Simulation summary

| formula | theory | average DOS within approximately ±0.2 eV of the Fermi level [states/eV per atom] |
|---|---|---|
| famatinite-type Cu₃AsSe₄ | WC | 0.303 |